Simulation summary

Sn2SiSe4 (Cm) by mBJ → hole mass (harmonic mean over directions) 0.271 m_e
orthorhombic ordered Al<sub>0.5</sub>In<sub>1.5</sub>O<sub>3</sub> (Imm2) by PBEsol → hole mass (harmonic mean over directions) 3.052 m_e, highest zone-centre vibration of the computed cell 717.1 cm⁻¹
As2S2Se (P21/c), sheet, 1 layer by r2SCAN+D3(BJ) → hole mass (harmonic mean over directions) 1.241 m_e
ScHI2 (R3m) by HISS+SOC → hole mass (harmonic mean over directions) 1.458 m_e
monoclinic AlKSeS (C2) by MVS (remark: doubtful) → hole mass (harmonic mean over directions) 2.038 m_e
Hf5ZrS2Se10 (P1) by r2SCAN+D3(BJ) → hole mass (harmonic mean over directions) 0.598 m_e, energy of mixing from Zr3SSe5 and Hf3SSe5 in the P31m structure 0.327 meV/atom
tetragonal ordered Mg<sub>0.4</sub>Hg<sub>0.2</sub>Zn<sub>0.4</sub>Se (I-4m2) by r2SCAN+SOC → hole mass (harmonic mean over directions) 0.385 m_e
Janus SnSSe (P3m1) by LDA (remark: doubtful) → hole mass (harmonic mean over directions) 0.615 m_e
monoclinic ordered ScSbSe<sub>1.5</sub>S<sub>1.5</sub> (Pm) by LDA → hole mass (harmonic mean over directions) 0.422 m_e
Sr5PbTe6 (P-31m) by r²SCAN → hole mass (harmonic mean over directions) 0.644 m_e, shear modulus (Hill average) 20.74 GPa, Young's modulus (Hill average) 52.08 GPa, energy of mixing from SrTe and PbTe in the P63/mmc structure 4.385 meV/atom, Poisson's ratio (Hill average) 0.256, longitudinal speed of sound in a polycrystal 3.498 km/s
tetragonal ordered YOBr<sub>0.5</sub>I<sub>0.5</sub> (P4mm), 2D form, 1 layer by MS0 → hole mass (harmonic mean over directions) 0.500 m_e
tetragonal CaLiAs (P4/nmm) by r²SCAN → hole mass (harmonic mean over directions) 0.361 m_e